First-principles data

compound; case; functional; remark; result
an isolated pair of neutral S and Ag atoms; lowest electronic state found, relative to the separate atoms; scalar-relativistic LDA; not checked against measurements; "interaction energy (0.25 Å apart) 8035.4 eV; interaction energy (0.3 Å apart) 5337.5 eV; interaction energy (0.35 Å apart) 3700.8 eV; interaction energy (0.4 Å apart) 2586.2 eV; interaction energy (0.45 Å apart) 1852.9 eV; interaction energy (0.5 Å apart) 1363.6 eV"
single gas-phase pair of neutral B and V atoms; lowest potential curve found, separated-atom asymptote set to zero; scalar-relativistic MP2; not checked against measurements; interaction energy (1.6 Å apart) -2.206 eV
an isolated pair of neutral K and Te atoms; lowest electronic state found, relative to the separate atoms; scalar-relativistic CCSD(T); not checked against measurements; "interaction energy (2 Å apart) 4.197 eV; interaction energy (2.2 Å apart) 1.183 eV; interaction energy (2.4 Å apart) -0.462 eV; interaction energy (2.6 Å apart) -1.307 eV"
an isolated pair of neutral La and W atoms; lowest electronic state found, relative to the separate atoms; scalar-relativistic ωB97M-V; not checked against measurements; "interaction energy (0.9 Å apart) 493.4 eV; interaction energy (1 Å apart) 307.9 eV"
an isolated pair of neutral Cl and Cr atoms; lowest electronic state found, relative to the separate atoms; scalar-relativistic CCSD(T); not checked against measurements; "interaction energy (0.5 Å apart) 843.2 eV; interaction energy (0.6 Å apart) 496.8 eV; interaction energy (0.7 Å apart) 299.3 eV; interaction energy (0.8 Å apart) 176.5 eV; interaction energy (0.9 Å apart) 106.7 eV; interaction energy (1 Å apart) 68.03 eV"
single gas-phase pair of neutral Na and Ta atoms; lowest potential curve found, separated-atom asymptote set to zero; scalar-relativistic PBE0; "not checked against measurements; lacks spin-orbit coupling, which matters here"; "interaction energy (0.9 Å apart) 140.2 eV; interaction energy (1 Å apart) 92.57 eV; interaction energy (1.1 Å apart) 62.22 eV; interaction energy (1.2 Å apart) 41.28 eV; interaction energy (1.3 Å apart) 27.20 eV; interaction energy (1.4 Å apart) 18.10 eV"
single gas-phase pair of neutral Ga and Mo atoms; lowest potential curve found, separated-atom asymptote set to zero; scalar-relativistic LDA; not checked against measurements; "interaction energy (0.7 Å apart) 595.5 eV; interaction energy (0.8 Å apart) 352.8 eV; interaction energy (0.9 Å apart) 219.4 eV; interaction energy (1 Å apart) 139.4 eV; interaction energy (1.1 Å apart) 89.14 eV; interaction energy (1.2 Å apart) 57.19 eV"
single gas-phase pair of neutral Zn and Re atoms; lowest potential curve found, separated-atom asymptote set to zero; scalar-relativistic LDA; "not checked against measurements; lacks spin-orbit coupling, which matters here"; "interaction energy (1 Å apart) 160.2 eV; interaction energy (1.1 Å apart) 100.0 eV; interaction energy (1.2 Å apart) 63.18 eV; interaction energy (1.3 Å apart) 40.43 eV; interaction energy (1.4 Å apart) 26.03 eV; interaction energy (1.5 Å apart) 16.56 eV"
single gas-phase pair of neutral Ni and Pd atoms; lowest potential curve found, separated-atom asymptote set to zero; scalar-relativistic r2SCAN; not checked against measurements; "interaction energy (1.3 Å apart) 28.76 eV; interaction energy (1.4 Å apart) 17.02 eV; interaction energy (1.5 Å apart) 9.506 eV; interaction energy (1.6 Å apart) 4.686 eV; interaction energy (1.8 Å apart) -0.181 eV; interaction energy (2 Å apart) -1.912 eV"
an isolated pair of neutral Ag and W atoms; lowest electronic state found, relative to the separate atoms; scalar-relativistic r2SCAN; "not checked against measurements; lacks spin-orbit coupling, which matters here"; "interaction energy (1.8 Å apart) 6.088 eV; interaction energy (2 Å apart) 1.488 eV; interaction energy (2.2 Å apart) -0.514 eV; interaction energy (2.4 Å apart) -1.300 eV"
single gas-phase pair of neutral Mn and La atoms; lowest potential curve found, separated-atom asymptote set to zero; scalar-relativistic Hartree-Fock; not checked against measurements; "interaction energy (1.3 Å apart) 43.01 eV; interaction energy (1.4 Å apart) 29.69 eV; interaction energy (1.5 Å apart) 21.31 eV; interaction energy (1.6 Å apart) 15.44 eV; interaction energy (1.8 Å apart) 8.780 eV; interaction energy (2 Å apart) 5.144 eV"
single gas-phase pair of neutral N and Nb atoms; lowest potential curve found, separated-atom asymptote set to zero; scalar-relativistic Hartree-Fock; not checked against measurements; "interaction energy (0.45 Å apart) 819.4 eV; interaction energy (0.5 Å apart) 610.1 eV; interaction energy (0.6 Å apart) 352.5 eV; interaction energy (0.7 Å apart) 204.3 eV; interaction energy (0.8 Å apart) 116.1 eV; interaction energy (0.9 Å apart) 65.63 eV"
an isolated pair of neutral Be and Tc atoms; lowest electronic state found, relative to the separate atoms; scalar-relativistic MP2; "not checked against measurements; less sure, as one determinant describes the pair poorly"; interaction energy (2 Å apart) -0.215 eV
an isolated pair of neutral In and Cs atoms; lowest electronic state found, relative to the separate atoms; scalar-relativistic LDA; not checked against measurements; "interaction energy (0.35 Å apart) 9678.1 eV; interaction energy (0.4 Å apart) 6770.5 eV; interaction energy (0.45 Å apart) 4883.3 eV; interaction energy (0.5 Å apart) 3604.4 eV; interaction energy (0.6 Å apart) 2020.0 eV; interaction energy (0.7 Å apart) 1189.4 eV"
an isolated pair of neutral He and Ni atoms; lowest electronic state found, relative to the separate atoms; scalar-relativistic Hartree-Fock; not checked against measurements; "interaction energy (0.6 Å apart) 69.65 eV; interaction energy (0.7 Å apart) 42.49 eV; interaction energy (0.8 Å apart) 26.68 eV; interaction energy (0.9 Å apart) 17.18 eV; interaction energy (1 Å apart) 11.19 eV; interaction energy (1.1 Å apart) 7.459 eV"
single gas-phase pair of neutral Ar and Ba atoms; lowest potential curve found, separated-atom asymptote set to zero; scalar-relativistic r2SCAN; not checked against measurements; "interaction energy (1.2 Å apart) 91.83 eV; interaction energy (1.3 Å apart) 65.04 eV; interaction energy (1.4 Å apart) 46.84 eV; interaction energy (1.5 Å apart) 33.91 eV; interaction energy (1.6 Å apart) 24.40 eV; interaction energy (1.8 Å apart) 12.75 eV"
single gas-phase pair of neutral S and Nb atoms; lowest potential curve found, separated-atom asymptote set to zero; scalar-relativistic MP2; not checked against measurements; "interaction energy (1.2 Å apart) 44.66 eV; interaction energy (1.3 Å apart) 27.28 eV; interaction energy (1.4 Å apart) 15.47 eV; interaction energy (1.5 Å apart) 7.459 eV; interaction energy (1.6 Å apart) 2.092 eV; interaction energy (1.8 Å apart) -3.588 eV"
single gas-phase pair of neutral Cl and Ta atoms; lowest potential curve found, separated-atom asymptote set to zero; scalar-relativistic Hartree-Fock; not checked against measurements; "interaction energy (0.7 Å apart) 548.6 eV; interaction energy (0.8 Å apart) 339.3 eV; interaction energy (0.9 Å apart) 213.0 eV"
an isolated pair of neutral Rh and In atoms; lowest electronic state found, relative to the separate atoms; scalar-relativistic r2SCAN; not checked against measurements; "interaction energy (1.4 Å apart) 42.09 eV; interaction energy (1.5 Å apart) 26.25 eV; interaction energy (1.6 Å apart) 15.84 eV; interaction energy (1.8 Å apart) 4.624 eV; interaction energy (2 Å apart) -0.006 eV; interaction energy (2.2 Å apart) -1.837 eV"
single gas-phase pair of neutral Sc and W atoms; lowest potential curve found, separated-atom asymptote set to zero; scalar-relativistic ωB97M-V; not checked against measurements; "interaction energy (0.3 Å apart) 8779.3 eV; interaction energy (0.35 Å apart) 5858.1 eV; interaction energy (0.4 Å apart) 4010.2 eV; interaction energy (0.45 Å apart) 2800.4 eV; interaction energy (0.5 Å apart) 2005.4 eV; interaction energy (0.6 Å apart) 1099.6 eV"
single gas-phase pair of neutral Tc and Ta atoms; lowest potential curve found, separated-atom asymptote set to zero; scalar-relativistic r2SCAN; "not checked against measurements; r2SCAN's free Tc atom has a configuration that isn't the lowest in CCSD(T); lacks spin-orbit coupling, which matters here"; "interaction energy (1.8 Å apart) -4.153 eV; interaction energy (2 Å apart) -5.042 eV"
single gas-phase pair of neutral Na and Kr atoms; lowest potential curve found, separated-atom asymptote set to zero; scalar-relativistic CCSD(T); not checked against measurements; "interaction energy (3 Å apart) 0.143 eV; interaction energy (3.25 Å apart) 0.087 eV; interaction energy (3.5 Å apart) 0.052 eV"
an isolated pair of neutral Cu and Ge atoms; lowest electronic state found, relative to the separate atoms; scalar-relativistic Hartree-Fock; not checked against measurements; "interaction energy (0.25 Å apart) 9547.3 eV; interaction energy (0.3 Å apart) 6259.3 eV; interaction energy (0.35 Å apart) 4195.3 eV; interaction energy (0.4 Å apart) 2831.7 eV; interaction energy (0.45 Å apart) 1982.1 eV; interaction energy (0.5 Å apart) 1438.6 eV"
single gas-phase pair of neutral Sb and Hg atoms; lowest potential curve found, separated-atom asymptote set to zero; scalar-relativistic Hartree-Fock; not checked against measurements; "interaction energy (0.9 Å apart) 550.2 eV; interaction energy (1 Å apart) 353.8 eV; interaction energy (1.1 Å apart) 229.1 eV; interaction energy (1.2 Å apart) 149.3 eV; interaction energy (1.3 Å apart) 97.62 eV; interaction energy (1.4 Å apart) 64.20 eV"